First-principles data

gas-phase ligand exchange Pt(MeCp)(CH3)3 + Al(CH3)2Cl → Pt(MeCp)(CH3)2Cl + Al(CH3)3 / ωB97X-D3(BJ) / r(Pt–Cl) for the bond formed in the first product: 2.32 Å / MBO of the newly formed Pt–Cl bond in product 1: 0.79 / q_Pt (Hirshfeld, product 1): 0.49 e / new Al–C bond length in the second product: 1.96 Å / second-product Mayer bond order for the newly created Al–C bond: 1.05 / Hirshfeld charge on Al in the second product: 0.59 e